First-principles data

According to TASK, an O vacancy plus added NH near the interface between amorphous SiO2 and the amorphous InGaZnO4 beneath it (6.4 Å into the a-InGaZnO4 from interface 1) (remark: one site in one model; a metastable level in HSE06; the glass itself may hold the carrier; the passivant doesn't stay bonded at the defect; includes a wider rearrangement of the stack; an unsure charge correction; the same calculation in HSE06 missed its lab check) has an ε(+5/+4) − E_VBM, a-InGaZnO4 of 0.04 eV and an ε(+4/+3) − E_VBM, a-InGaZnO4 of 0.40 eV.